Simulation summary

compound, system, method, remark, energy of reaction between the separated reactants and the separated products [eV], "reaction energy before product desorption, relative to the separated reactants [eV]", desorption energy of the product molecule [eV]
"Ge(111), with one H on each top Ge atom", "etch step (*Ge)Si(OH)3 + H(g) → *Ge• + SiH(OH)3(g) (H• breaking the last Si-Ge back bond, from the Si side), 1.25 nm² cell", RPBE//r2SCAN+rVV10, not checked against measurements, -1.67, -1.54, -0.13